Computed values

With PBEsol+D3, we obtain for a (10-10)-oriented wurtzite InSb surface in P6_3mc, hexagonal (15.9 Å thick film) a calculated bandgap of 0.39 eV. When bulk InSb (zincblende, F-43m) is measured, the band gap is 0.18 eV (298 K).

With PBE0@PBE, we obtain for Mg3Cd3SeS5 in P31m a calculated bandgap of 3.34 eV.

With DFT-PBEsol, we obtain for a (100)-oriented ordered Ge0.5Si0.5O2 surface in Pmn2_1, orthorhombic (4.2 Å thick film) a calculated bandgap of 0.36 eV.

With PBE0@PBE, we obtain for a (100)-oriented β-Ga2O3 surface in C2/m, monoclinic (17.9 Å thick film) a calculated bandgap of 4.71 eV. Experimentally, bulk Ga2O3 (β, C2/m) has an optical gap of 4.7 eV (single crystal, (100) face, UV transmission).

With DFT-PBE, we obtain for the (100) surface of TaWSi4 in C2/m (4.0 Å film) a calculated bandgap of 0.00 eV.

With DFT-HSE06, we obtain for a thin film exposing the (001) face of LaSb (approximately 13 Å thick) a calculated bandgap of 0.00 eV.

Calculations on a (010)-oriented ordered Sn0.5Ge0.5N surface in Ima2, orthorhombic (7.7 Å thick film) with HSE06@PBE yield a calculated bandgap of 2.01 eV.

With DFT-PBEsol, we obtain for TiSn2SiO8 in P3m1 a calculated bandgap of 3.01 eV.